Compound & Space group & Functional & Remark & Magnetic moment per atom [μB per atom] \\
\hline
ordered MgTe0.5S0.5 & R3m & r2SCAN+rVV10 & - & 0.00 \\
CuKTe & P63/mmc & r²SCAN & - & 0.00 \\
Al5Er3O12 & Ia-3d & r2SCANh & 4f moments left out & 0.00 \\
GeP4S7 & P-3m1 & HSE06+D3 & - & 0.00 \\
delta-SrSiO3 & - & r²SCAN & - & 0.00 \\
AlTa3C & Cmcm & r2SCAN+rVV10 & - & 0.00 \\
Pb2Te3O8 & Cmcm & HSE06 & - & 0.00 \\
GaBe2LiSe4 & I-42m & r2SCAN+rVV10 & - & 0.00 \\
SrIn3Ga & I4mm & r²SCAN & - & 0.00 \\
Pr4SiSe3 & I4/mmm & r2SCAN+rVV10 & 4f moments left out & 0.00 \\
AlAgTeS & I212121 & HSE06 & - & 0.00 \\
Ta2Se & C2/m & r²SCAN & - & 0.00 \\